DFT results

Q: What does rev-vdW-DF2//r2SCAN+rVV10 give for Hf(NMe2)4 adsorbed on bare diamond(100), with symmetric dimers (2×1) (coverage 0.99 per nm², intact) (remark: the same calculation in r2SCAN+rVV10 missed its lab check; partly dissociated, with a bond stretched by over 18%; at best metastable, as a reacted form is lower in r2SCAN+rVV10)?
A: The adsorption energy (negative if bound) is -2.93 eV.

Q: What does LDA give for wurtzite GaN with Fe on 4.17% of the cation sites (stress-free, one quasi-random Ga46Fe2N48 cell) (remark: the same calculation in r2SCAN+rVV10 missed its lab check)?
A: The optical permittivity perpendicular to c is 5.98 and the optical permittivity along c is 6.18.

Task: estimate the r2SCAN ΔSCF on r2SCAN+rVV10 geometries result for an O atom (bonded to C, and to Ti of the surface) of intact adsorbed HCOOH on chlorinated rutile TiO2(110), with 2.6 terminal Cl and 2.6 bridging Cl per nm² (coverage 0.87 per nm²) (remark: not checked against measurements).
Answer: core-level O 1s binding-energy shift (relative to O bonded to C in gaseous HCOOH) -0.10 eV, initial-state part of the O 1s shift (relative to O bonded to C in gaseous HCOOH) 2.14 eV and final-state (screening) part of the O 1s shift (relative to O bonded to C in gaseous HCOOH) -2.24 eV

Task: estimate the PBEsol ΔSCF on HSE06 geometries result for a Si atom (bonded to 4 O at 1.59 to 1.64 Å; 2.2 Å from the defect's centre; 1.5 Å into the amorphous SiO2 from the interface) at an O vacancy (charge +2; 0.6 Å into the amorphous SiO2 from the interface) in a stack of o-phase Hf0.5Zr0.5O2(100) on an amorphous SiO2 layer (remark: atoms' shifts narrowly missed their lab check; one small model of the interface; the alloy is an ordered stand-in; includes a wider rearrangement of the stack; atoms move off their sites; the frozen core made Si's shifts 12% too large in test molecules).
Answer: core-level Si 2p binding-energy shift (relative to the mean line inside the amorphous SiO2 without the defect) 0.03 eV, initial-state part of the Si 2p shift (relative to the mean line inside the amorphous SiO2 without the defect) 0.42 eV and final-state (screening) part of the Si 2p shift (relative to the mean line inside the amorphous SiO2 without the defect) -0.39 eV

Q: What does HSE give for interstitial N in HfZrO4 [Pc] (net spin 1 μB at charge +2 and 0 μB at charge +1, in a metastable form at charge +1) (remark: such energies were too low in their lab check)?
A: The vertical emission energy if radiative (electron capture at charge +2) is 2.29 eV and the vertical photoionization energy (electron release from charge +1) is 5.53 eV.

Q: What does optB86b-vdW on r2SCAN geometries give for palladium diffusing by the vacancy mechanism in IrSi [No. 62] (at a Si lattice site with a paired Si vacancy, cell axes ordered b < a < c) (remark: not checked against measurements)?
A: The solute-vacancy binding energy (positive if they attract) is 0.43 eV.

Q: What does GGA-PBEsol give for a carbon-on-aluminum substitution in alpha-Al2O3 [No. 167] (in the q = -1 charge state)?
A: The on-site force constant of C (softest direction) is 9.8 eV/Å², the on-site force constant of C (intermediate direction) is 12.3 eV/Å² and the on-site force constant of C (stiffest direction) is 39.6 eV/Å².

Q: What does PBEsol ΔSCF on r2SCAN+rVV10 geometries give for a surface In atom (bonded to 5 O, and to F of the adsorbate; 1.4 Å below the adsorbate-free surface's top heavy atom; one of 2 alike) beside the adsorbed product of the step O-H* + WF6 → O-WF5* + HF on hydroxylated (111) surface of bixbyite-type In2O3 with a bridging OH coverage of 3.4 nm⁻² (surface coverage 0.56 nm⁻²) (remark: its lab check passed, but had no case like this; its calibration, in a metal, may not carry over; the product may have lower forms)?
A: The core-level In 3d5/2 binding energy (from the vacuum level of the adsorbate-free surface, calibrated to one measured line) is 448.51 eV.

Q: What does r²SCAN give for a free-standing 1.03 nm thick (100) film of OsSi [Pm-3m] (7 atomic layers, both faces Si-terminated, 300 K, current along [011]) (remark: not checked against measurements; magnetic here, unlike the bulk, perhaps spuriously; functionals differ widely on its moments)?
A: The ballistic conductance per width is 7.39 G₀/nm, the ballistic conductance per cross-sectional area is 0.556 ×10¹⁵ S/m², the ratio to the bulk's ballistic conductance per area is 1.22, the ratio to the bulk's conductivity (at the same constant relaxation time) is 0.602 and the share of the ballistic conductance in the majority spin channel is 47 %.

Q: What does HSE06 on r2SCAN geometries give for Si-site Mg at the Si-core 90° partial (Shockley type, basal plane) in SiC [No. 186] (4H polytype, Burgers vector 1/3⟨1-100⟩, line along ⟨11-20⟩, glide plane (0001), core structure: glide set, with the double-period reconstruction, one defect per 12.3 Å of line) (remark: the same calculation in r2SCAN missed its lab check in Si)?
A: The binding energy to the dislocation (positive if they attract, Fermi level 0.6 eV above the valence band) is 3.66 eV and the binding energy to the dislocation (positive if they attract, Fermi level 2.91 eV above the valence band) is 1.26 eV.

Q: What does r²SCAN give for a Zn atom (bonded to 4 O at 1.91 to 2.06 Å) in amorphous indium-zinc oxide (1:3 In:Zn) (sample 5, generated by quenching, no defect introduced) (remark: such values missed their lab check; a learned potential made the glass)?
A: The quadrupole coupling C_Q of ⁶⁷Zn is 29.0 MHz and the field-gradient asymmetry η is 0.66.

Q: What does rev-vdW-DF2 give for an ordered monolayer of the thiol C11H24OS (R-SH → RS* + H*, R = 11-hydroxyundecyl, H* on a surface anion) on pristine m-ZrO2(-111) (remark: this kind of calculation missed its lab check; at one density or more, protons moved, so the layer isn't quite the equation's product)?
A: The packing density with the lowest energy per molecule (out of 2.25 and 4.51) is 2.25 molecules/nm².

Task: estimate the r²SCAN result for a Zn atom (bonded to 4 O; 3.80 Å from the defect) at two interstitial H from a split H2 (charge 0; as one H on metal and a hydroxyl; the metals nearest to either H are Zn at 1.7 Å, Zn at 1.8 Å, Zn at 2.2 Å, In at 2.6 Å and In at 2.8 Å) in In-Ga-Zn oxide (amorphous, 2:1:3 metal atomic ratio) (remark: not checked against measurements; a learned potential made the glass; with the core hole its sign may differ).
Answer: initial-state Zn 1s binding-energy shift (relative to its element's mean in the defect-free film) 0.10 eV and initial-state Zn 1s binding-energy shift (relative to the same atom without the defect) -0.01 eV

Q: What does HSE06-D3(BJ) give for the band of the N-H stretch of weakly hydrogen-bonded NH bonded to three Al (one mode per cell) at the reacting site before the step O-H* + HfCl4 → O-HfCl3* + HCl on AlN(10-10), with one OH on each top Al and one H on each top N (0.9 nm² cell) (remark: not checked against measurements; this method's intensities are noisy here, and weak ones by twofold or more)?
A: The infrared intensity (per cell, field normal to the surface) is 18 km/mol.

Q: What does r2SCAN ΔSCF give for an O atom (bonded to 4 Al at 1.83 to 2.09 Å; 4.0 Å from the defect's centre; 3.8 Å into the amorphous Al2O3 from the electrode's outer plane) at an O vacancy (3.8 Å into the amorphous Al2O3 from the electrode's outer plane) in a stack of amorphous Al2O3 between W(110) electrodes with 6.2 more O per nm² (remark: atoms' shifts narrowly missed their lab check; one small model of the interface; the stack has a lower, rebuilt form; includes a wider rearrangement of the stack; a lower structure may be missing)?
A: The core-level O 1s binding-energy shift (relative to the same atom without the defect) is 0.87 eV.

Q: What does ωB97M-V/SMD//B3LYP-D4 give for the reaction of H3PO4 with SiF3–OSiH3 (model compound for SiO2) that cleaves the Si–O linkage in aqueous solution (1 M etchant, no further explicit water, associative path) (remark: this method missed its lab check)?
A: The Gibbs energy of the reactant complex relative to the separated reactants (25 °C) is 21.6 kJ/mol, the Gibbs energy of the first transition state relative to the separated reactants (Si-O forms, 25 °C) is 26.3 kJ/mol, the Gibbs energy of the first intermediate relative to the separated reactants (adduct, 25 °C) is 21.6 kJ/mol, the Gibbs energy of the second intermediate relative to the separated reactants (adduct, 25 °C) is 46.1 kJ/mol, the Gibbs energy of the third transition state relative to the separated reactants (Si-O breaks, 25 °C) is 56.0 kJ/mol and the Gibbs energy of the product complex relative to the separated reactants (25 °C) is 41.4 kJ/mol.

Task: estimate the optB88-vdW//rev-vdW-DF2 result for NH3 on Ru(10-15) with 2.4 Me-amd nm⁻² preadsorbed (1.69 nm² cell, Me-amd: N,N'-dimethylacetamidinate) (remark: the same calculation in rev-vdW-DF2 missed its lab check on clean surfaces; the clean surface's cell may differ in width).
Answer: change in adsorption energy from the clean surface (positive if weaker) 0.38 eV

Task: estimate the r²SCAN result for W5Si3 [No. 140] (W5Si3 structure, under uniaxial tensile stress along [001]) (remark: past the first instability in r2SCAN).
Answer: distance between the W-W neighbours that the load stretches most (at 22.5% tensile strain) 3.024 Å, distance between the W-W neighbours that the load stretches most (at 25% tensile strain) 3.086 Å, distance between the W-W neighbours that the load stretches most (at 27.5% tensile strain) 3.148 Å, distance between the W-W neighbours that the load stretches most (at 30% tensile strain) 3.209 Å, distance between the W-W neighbours that the load stretches most (at 32.5% tensile strain) 3.271 Å and distance between the W-W neighbours that the load stretches most (at 35% tensile strain) 3.333 Å

Q: What does HSE give for silicon on the hafnium site in hafnon (HfSiO4) (spin magnetic moments of 1 and 0 μB in charge states -1 and -2, respectively) (remark: such energies were too low in their lab check)?
A: The vertical emission energy if radiative (electron capture at charge -1) is 0.35 eV, the vertical photoionization energy (electron release from charge -2) is 3.49 eV, the vertical emission energy if radiative (hole capture at charge -2) is 3.76 eV and the vertical photoionization energy (hole release from charge -1) is 6.89 eV.

Q: What does harmonic transition-state theory on rev-vdW-DF2 give for the bond scission step AlH(CH3)2* → Al(CH3)2* + H* on the Al/Sc-terminated (111) facet of Al3Sc at an initial coverage of 8.6 Cl* per nm² (slab cell with a surface area of 1.16 nm²) (remark: this method missed its lab check on clean surfaces' barriers; the saddle has no imaginary mode on a rigid slab; the layer rearranges into a higher form than its reference, and a lower one may exist)?
A: The log10 of the forward rate constant in s⁻¹ (200 °C) is 12.2, the log10 of the forward rate constant in s⁻¹ (300 °C) is 12.3 and the log10 of the forward rate constant in s⁻¹ (400 °C) is 12.3.

Q: What does r2SCAN on HSE06 geometries give for Ga on Si's site next to interstitial Na in α-quartz SiO2 [P3221] (charge +1, spin 1/2, about C1 symmetry, nucleus: Ga with 4 O at 1.75 to 1.97 Å, part of the defect, 1.97 Å from the atom with the most spin) (remark: HSE06, which gave the structure, may spread the hole too far; the isotropic part lacks core polarization; in a test radical the isotropic part was over 25% off the all-electron value)?
A: The isotropic ⁶⁹Ga hyperfine coupling a is -63.9 MHz and the axial ⁶⁹Ga hyperfine coupling b (A∥ = a + 2b) is -1.58 MHz.

Q: What does RPBE on r2SCAN geometries give for Nb on Ti's site in amorphous Ru50Ti50 (mean over sites) (remark: the same calculation in r2SCAN missed its lab check; a learned potential made the glass; only 1 site gave a value; sites were chosen for an easy hop of the host's atom)?
A: The activation energy of the vacancy hop relative to Ti's own (barrier difference less binding) is 0.17 eV.

Task: estimate the r²SCAN result for F on O's site next to Si on Ge's site in alpha-quartz GeO2 [P3121] (charge +1, C1 symmetry, local vibrational mode: the 4th highest of 9, in a phonon gap) (remark: its lab check passed, but had no case like this).
Answer: isotope shift of the harmonic wavenumber (³⁰Si in place of ²⁸Si at the defect's Si) -7.5 cm-1 and isotope shift of the harmonic wavenumber (¹⁸O in place of ¹⁶O at an O 1.62 Å from the defect's Si) -12.2 cm-1

Task: estimate the rev-vdW-DF2 result for adsorbed PH on Al-terminated Ni2Al3(10-11) (remark: this method missed its lab check).
Answer: formation energy (against PH3(g) and H2(g)) -1.43 eV